We ran HSE06 on Ta substituting for V in NaZr2VF11 in C2/m (1 in 4) and found that its lattice constant a is 9.246 Å, its lattice constant b is 6.805 Å, its lattice constant c is 7.835 Å, its mean distance from the doped site to its 6 nearest neighbours is 2.165 Å and its change in volume per atom is 0.779 %.

We ran r2SCAN+D3(BJ) on Hf₂Sn₂S₅Se₃ in No. 6 and found that its lattice constant a is 6.394 Å, its lattice constant b is 3.696 Å, its lattice constant c is 12.24 Å and its β of the conventional cell is 90.56 °.

When Pt substituting for Pd in La2Ir3PdAl4 in P-4m2 (1 in 4) is calculated with r2SCAN, the lattice constant a is 4.260 Å, the lattice constant c is 10.47 Å, the mean distance from the doped site to its 4 nearest neighbours is 2.483 Å and the change in volume per atom is -0.087 %.

When a selenium substitutional on sulfur (Se_S) (4-fold site) in Nb₆SnS₈ in No. 147 (substitution level 1/24) is calculated with PBEsol, the lattice constant a is 9.500 Å, the lattice constant c is 3.359 Å, the mean distance from the doped site to its 4 nearest neighbours is 2.613 Å and the change in volume per atom is 0.490 %.